First-principles data

With rev-vdW-DF2//r2SCAN+rVV10, we obtain for the etch step (*N)3SiF + CHF3(g) → (*N)2SiF2 + *N(CHF2) (CHF3 breaking the Si-N back bond) on a-Si₃N₄ (4.3 F nm⁻², 4.3 NH nm⁻²) (attack on the 1.73 Å bond of the Si with pre-reaction bonds to F (1.58 Å) and N (1.73, 1.77, 1.80 Å), in a cell of 1.16 nm²) (remark: r2SCAN+rVV10 missed its lab check on barriers; a lower path may exist; its edge-sharing tetrahedra may be unusually reactive; one patch of a glass that a learned potential made; one site of one small amorphous model; the surface is metastable, as it has a lower form) an activation barrier relative to the adsorbed reactants of 2.93 eV, a ΔETS vs. isolated reactants of 2.65 eV, an Ea (reverse) of 1.94 eV and an overall energy barrier (largest rise from any state to a later one) of 2.93 eV.
Calculations on the reaction SiMe2(C2H4CF3)(NMe2) → C7H15F3NSi* + H* (by C-H scission; SiMe2(C2H4CF3)(NMe2) = (dimethylamino)dimethyl(3,3,3-trifluoropropyl)silane) on Mo(110) (clean surface) (1.12 nm² surface unit cell) with optB88-vdW//r2SCAN+rVV10 (remark: r2SCAN+rVV10 missed its lab check on barriers) yield an activation energy from the adsorbed state of 0.51 eV and a saddle-point energy relative to the isolated reactants of -0.82 eV.
Calculations on the etch step Cl2(g) → Cl (held as an anion, near the surface but with no covalent bond to it) + Cl (on the site's own Si and its neighbour Si), with the surface's Si-Si (the named bond) parted (the first reaction of Cl2 near the Si-Si dimer bond of (*Ge)2(*SiCl)SiCl; Ge in place of two of the site's Si neighbours) on Si(100)-(2×1), with one Cl on each dimer atom (1.18 nm² cell) with RPBE//r2SCAN+rVV10 (remark: r2SCAN+rVV10 missed its lab check on barriers; another bond may react more easily) yield an activation barrier relative to the adsorbed state of 1.16 eV, a ΔETS (relative to the separated reactants) of 1.27 eV, an Eb,rev of 0.44 eV and an overall barrier (largest rise from any state to a later one) of 1.27 eV.
With HSE06-D3(BJ)//r2SCAN+rVV10, we obtain for the reaction O-Zr(NMe2)3* + H2O → O-Zr(NMe2)2(OH)* + HNMe2 (co-reactant's ligand exchange; following O-H* + Zr(NMe2)4 → O-Zr(NMe2)3* + HNMe2; the grafted Zr is bonded to one O and one OH of the surface) on a-InGaZnO₄ surface, OH coverage 6.9 nm⁻² (surface cell area 1.16 nm²) (remark: r2SCAN+rVV10 missed its lab check on barriers; a higher saddle may lie on the way; a lower path may exist; one patch of a glass that a learned potential made) an activation barrier relative to the adsorbed state of 0.84 eV, an energy of the transition state above the separated reactants of -0.23 eV and a backward barrier from the adsorbed products of 1.07 eV.